Simulation summary

r²SCAN predicts that intermetallic Sc4NbZn5 (space group P4/mmm, tetragonal) has an absorption cross section per unit volume of a small sphere in water from 400 to 700 nm of 16 μm²/μm³ and an absorption cross section per unit volume of a small sphere in water from 700 to 1350 nm of 5.8 μm²/μm³. r²SCAN gives TaAl10 (space group Fd-3m) an absorption cross section per unit volume of a small sphere in water from 400 to 700 nm of 9.2 μm²/μm³ and an absorption cross section per unit volume of a small sphere in water from 700 to 1350 nm of 2.7 μm²/μm³. r²SCAN predicts that La2BC2 (space group C2/m, monoclinic) has an absorption cross section per unit volume of a small sphere in water from 400 to 700 nm of 12 μm²/μm³ and an absorption cross section per unit volume of a small sphere in water from 700 to 1350 nm of 17 μm²/μm³. r²SCAN gives Ca3Rh3Ge8 (calcium rhodium germanide) (space group C2/m, monoclinic) an absorption cross section per unit volume of a small sphere in water from 400 to 700 nm of 15 μm²/μm³ and an absorption cross section per unit volume of a small sphere in water from 700 to 1350 nm of 4.6 μm²/μm³. r²SCAN gives GdYO2 (space group R-3m) an absorption cross section per unit volume of a small sphere in water from 400 to 700 nm of 37 μm²/μm³ and an absorption cross section per unit volume of a small sphere in water from 700 to 1350 nm of 7.0 μm²/μm³. r²SCAN gives intermetallic Sr2PdZn4Ga3 (space group P-4m2, tetragonal) an absorption cross section per unit volume of a small sphere in water from 400 to 700 nm of 21 μm²/μm³ and an absorption cross section per unit volume of a small sphere in water from 700 to 1350 nm of 5.1 μm²/μm³. r²SCAN gives intermetallic MgHf6Zr (space group Amm2, orthorhombic) an absorption cross section per unit volume of a small sphere in water from 400 to 700 nm of 13 μm²/μm³ and an absorption cross section per unit volume of a small sphere in water from 700 to 1350 nm of 4.9 μm²/μm³. r²SCAN predicts that BaPtAl4 (space group Pmma) has an absorption cross section per unit volume of a small sphere in water from 400 to 700 nm of 13 μm²/μm³ and an absorption cross section per unit volume of a small sphere in water from 700 to 1350 nm of 4.5 μm²/μm³.